First-principles data

PBEsol run on Pd7In in #139 finished: calculated bandgap = 0.00 eV
HSE06 run on yttrium tantalate (YTaO4) in #31, (100) surface plane, 3.5-Å-thick slab finished: calculated bandgap = 5.30 eV [experiment: bulk YTaO4 (phase not stated): optical gap = 5.0 eV (luminescence excitation spectrum)]
LDA (VWN) run on VMo in Pm-3m, (110) surface, 6.4 Å film finished: calculated bandgap = 0.00 eV
HSE06 run on CaZnPH in #36 finished: calculated bandgap = 1.65 eV